1. monoclinic GeSi7 (Pm), +2.4% uniaxial strain along [001]: PET-MAD-S 1.6 (machine-learned potential) (remark: without LO-TO splitting) ω_max(Γ) 495 cm^-1
2. tetragonal PbSnGe2 (P-4m2): RPBE second-order elastic constant C44 27.63 GPa, Poisson's ratio νH in the Hill approximation 0.251, speed of sound (longitudinal, polycrystalline) 3.334 km/s, transverse wave speed cT in a polycrystalline solid 1.923 km/s, θD from the mean sound velocity 197.2 K